The (0001) face of Ba5As3 in P6_3/mcm, #193 was studied in r2SCAN (remark: on (0001), N next to Ba, H to As), where its energy of NH3's fragments side by side in r2SCAN equals -0.48 eV.